First-principles data

At the r2SCAN level, Mg4SSeTe2 (space group Amm2) shows an E_form of -1.3 eV/atom.
According to MACE-MPA-0 (machine-learned potential), RbZnP (space group #194) has an E_form of -0.4 eV/atom.
At the PBEsol level, Pd₃Ag₂AuO₆ (space group #10) shows an E_form of -0.3 eV/atom.
At the PBEsol level, lithium chromium oxide (space group #63) shows an E_form of -2.1 eV/atom.
According to MACE-MPA-0 (machine-learned potential), Sc₂CuAl₃ (space group #8) has an E_form of -0.4 eV/atom.
According to PBEsol+D3(BJ), Cu₂MgSiO₄ (space group #12) has an E_form of -1.9 eV/atom.
According to optB86b-vdW, Al₃B₂P₃N₂ (space group #160) (remark: doubtful: it includes the strain energy of another functional's geometry) has an E_form of -0.3 eV/atom.
At the PET-MAD-S 1.6 (machine-learned potential) level, emplectite (CuBiS₂) shows an E_form of -0.4 eV/atom. In experiments on it, the formation enthalpy is -138.2 kJ/mol (298 K, EMF).
At the HSE06+D3(BJ) level, Hf₂PtSe₆ (space group #148) shows an E_form of -1.1 eV/atom.
According to LAK, CaRhAlSi₂ (space group #119) has an E_form of -0.6 eV/atom.
According to r2SCAN, Ga₂Al₂S₂Te₃Se (space group #1) has an E_form of -0.7 eV/atom.
According to r2SCAN+SOC, copper(II) phosphide (space group #115) has an E_form of 0.0 eV/atom.
At the r2SCAN level, La₂YAlO₆ (space group #148) shows an E_form of -3.7 eV/atom.
At the LDA level, CsKPtH₂ (space group #160) shows an E_form of -0.3 eV/atom.
At the LDA level, Cu2MnSiSe4 (space group I-42m) shows an E_form of -0.3 eV/atom.
According to r2SCAN+SOC, A15 Zr3Au (space group Pm-3n) has an E_form of -0.4 eV/atom.
According to r2SCAN+rVV10, BaCuIn (space group P-6m2) has an E_form of -0.2 eV/atom.
According to r2SCAN+rVV10, CuGaAl (space group #216) has an E_form of -0.2 eV/atom.
According to optB88-vdW, HfZrTiTe₃S₃ (space group #1) has an E_form of -1.3 eV/atom.
According to WC, Ta3VN2 (space group P3m1) (remark: doubtful: it includes the strain energy of another functional's geometry) has an E_form of -0.9 eV/atom.
At the PET-OMat-S (machine-learned potential) level, TiNb₂Ga (space group #123) shows an E_form of -0.2 eV/atom.
At the vdW-DF-cx level, Cd₂YAsO₆ (space group #146) shows an E_form of -2.0 eV/atom.
According to optB86b-vdW, CsIrSe₂ (space group #164) has an E_form of -0.6 eV/atom.
At the r2SCAN-L level, RhRu₂Al₃ (space group #123) shows an E_form of -0.8 eV/atom.